| crystal | system | theory | remark | result |
|---|---|---|---|---|
| SiOCH model surface of methylated a-SiO2 (2.8 Si-CH3/nm², 1.4 OH/nm²) | bis(cyclopentadienyl)ruthenium adsorbed on a full inhibitor layer of acetic acid (bound by AcOH + OH* → C2H3O2* + H2O; 0.7 per nm²), supercell area of 1.45 nm² | HSE06-D3(BJ)//r2SCAN+rVV10 | not checked against measurements; one patch of a glass that a learned potential made; the slab may have a lower form | molecular adsorption energy (negative if bound) -0.65 eV |
| dissociative electron attachment to gas-phase Rh(NH2)(OAc)2 yielding rearranged Rh(NH2)(OAc)⁻ and OAc | - | ωB97M-V//ωB97X-D3(BJ) | not checked against measurements | thermochemical threshold energy at 0 K 1.50 eV |
| O interstitial in an amorphous In-Ga mixed oxide (In:Ga = 1:1 by moles of metal) | site that forms a peroxide in charge state 0, with one O bonded to Ga at 1.92 Å and In at 2.27 Å and the other to Ga at 1.91 and 2.05 Å | HSE06 | a learned potential made the glass; not checked against measurements, and a related check on crystals missed; the RPA puts such levels lower in energy; one site in one model | transition level below conduction band (0/-2) 0.65 eV |
| gas-phase reaction SiCl3(NHEt) → SiHCl3 + HN=CHMe | - | transition-state theory on PBE0-D3(BJ) | not checked against measurements | log10 of the high-pressure rate constant in s⁻¹ (200 °C) -19.2; log10 of the high-pressure rate constant in s⁻¹ (300 °C) -13.6; log10 of the high-pressure rate constant in s⁻¹ (400 °C) -9.7 |
| O-site N dopant in a-In2O3 | site: O, original bonds: In 2.12/2.15/2.17/2.47 Å, Fermi level: CBM, reference states: ½N2 and ½O2 | HISS | a learned potential made the glass; not checked against measurements, and a related check on crystals missed; one site in one model | formation energy (charge -1) 3.92 eV |
| an isolated pair of neutral Ge and Cd atoms | lowest electronic state found, relative to the separate atoms | scalar-relativistic r2SCAN | not checked against measurements; the basis may hold a barely bound electron too tightly | interaction energy (0.35 Å apart) 6329.1 eV |
| the gas-phase protolysis Ru(CH3)Cp(CO)2 + HI → RuCpI(CO)2 + CH4 | - | ωB97M-V//ωB97X-D3(BJ) | - | Eckart tunneling factor at the highest transition state (100 °C) 3.1; Eckart tunneling factor at the highest transition state (200 °C) 1.9; Eckart tunneling factor at the highest transition state (300 °C) 1.5; Eckart tunneling factor at the highest transition state (400 °C) 1.4 |
| gaseous TaI3 | - | PBE0-D3(BJ) | - | dipole moment 1.05 D; HOMO energy -5.64 eV; calculated HOMO-LUMO gap 2.37 eV; zero-point energy 4.2 kJ/mol; standard entropy at 298 K 410 J/(mol K); harmonic wavenumber of the strongest infrared band 199 cm-1 |